| formula | space group | case | method | result |
|---|---|---|---|---|
| Rh2Co4Ni | Imm2 | -1.6% biaxial strain parallel to (100) | PBE | longest Ni–X distance (X = first-shell neighbor) 2.729 Å; strain perpendicular to the (100) plane 1.213 % |
| MgY2NiAg | Cmmm | +4.5% biaxial strain parallel to (100) | PBEsol | longest Ni–X distance (X = first-shell neighbor) 3.205 Å; strain perpendicular to the (100) plane -3.807 % |
| Co3Ni2Si10 | Immm | -1% biaxial strain parallel to (001) | r2SCAN | longest Ni–X distance (X = first-shell neighbor) 2.355 Å; strain perpendicular to the (001) plane 0.753 % |
| Ni3Sn4 | C2/m | under 6 GPa | PBE | longest Ni–X distance (X = first-shell neighbor) 2.725 Å; volume strain εV -5.229 % |
| PdNi3 | Cmmm | +1% [001] uniaxial strain | PBE | longest Ni–X distance (X = first-shell neighbor) 2.646 Å; average lateral strain -0.323 % |
| IrPt2NiSi4 | Pm | -1.5% biaxial strain parallel to (100) | LDA | longest Ni–X distance (X = first-shell neighbor) 2.795 Å; strain perpendicular to the (100) plane 1.449 % |
| Ni2Cl3Br | C2/m | +2% biaxial strain in the (001) plane | rev-vdW-DF2 | longest Ni–X distance (X = first-shell neighbor) 2.524 Å; strain perpendicular to the (001) plane -1.444 % |
| Ni3In2Sb2 | Cm | +3% biaxial strain in the (010) plane | PBE | longest Ni–X distance (X = first-shell neighbor) 3.123 Å; strain perpendicular to the (010) plane -3.018 % |
| ordered PtNiSi0.5Ge1.5 | Pm | +1% biaxial strain parallel to (001) | PBEsol | longest Ni–X distance (X = first-shell neighbor) 2.942 Å; strain perpendicular to the (001) plane -1.173 % |
| CoNi3Ge2Si2 | Pmm2 | -3.6% uniaxial strain along [010] | r2SCAN | longest Ni–X distance (X = first-shell neighbor) 2.709 Å; average lateral strain 1.914 % |
| Ni3Sn2Bi2 | Cm | -2% [100] uniaxial strain | PBE | longest Ni–X distance (X = first-shell neighbor) 3.088 Å; average lateral strain 0.552 % |
| Ag4CuNiSn2 | Pm | -1.2% biaxial strain parallel to (001) | PBE | longest Ni–X distance (X = first-shell neighbor) 3.224 Å; strain perpendicular to the (001) plane 1.895 % |